{"compound": "adsorbate-free Co(0001)", "system": "surface Co atom (bonded to 9 Co, and to C of the adsorbate; 0.4 Å above the adsorbate-free surface's top heavy atom) beside intact adsorbed 1,3-dimethylimidazol-2-ylidene, adsorbate coverage of 1.19 per nm²", "method": "r²SCAN+rVV10", "d_min(Co–Co) [Å]": 2.48, "maximum Co–Co bond length [Å]": 2.64, "distance from surface Co to the bonded C atom of the adsorbate [Å]": 1.96}